formula & system & functional & remark & log10 of the reaction probability per collision from the gas (300 °C, if the layer doesn't block it) \\
\hline
dissociation of adsorbed BH3 into adsorbed BH2 and H on F-precovered Mo(110) (10.7 F atoms per nm²) & 1.12 nm² surface supercell & harmonic transition-state theory on r2SCAN+rVV10//rev-vdW-DF2 & the same calculation in rev-vdW-DF2 missed its lab check on clean surfaces' barriers; the layer has a lower arrangement that the search missed; the layer rearranges into a higher form than its reference, and a lower one may exist; any barrier to entering the layer is left out & 0.0 \\
reaction Ru(PhEt)(chd)* → Ru(cyclo[C(CHCH3)CHCHCHCHCH])(chd)* + H* on Ru(0001) precovered with 7.5 NH per nm² & 1.59 nm² cell, PhEt: ethylbenzene, chd: 1,3-cyclohexadiene & harmonic transition-state theory on rev-vdW-DF2 & this method missed its lab check on clean surfaces' barriers; any barrier to entering the layer is left out; may be too fast, as any rise to the separated fragments isn't counted & -0.6 \\
formation of 2 NH2* from N2H4* on Rh(111) at a precoverage of 2.0 CH2CHCH2 nm⁻² & 1.01 nm² surface supercell & harmonic transition-state theory on RPBE//rev-vdW-DF2 & any barrier to entering the layer is left out & -4.3 \\